First-principles data

Q: What does r²SCAN give for an unsaturated bond on a Ga atom bonded to three As atoms, close to the interface of Al2O3 on In0.5Ga0.5As(110) (0.8 Å into the In0.5Ga0.5As from interface 2, the lower (110) face of In0.5Ga0.5As against Al2O3) (remark: one site in one model; one charge is only metastable; the same calculation in HSE06 failed its lab check on Si and SiC)?
A: The transition level above valence band of In0.5Ga0.5As (+1/0) is 0.91 eV and the transition level above valence band of In0.5Ga0.5As (0/-1) is 0.99 eV.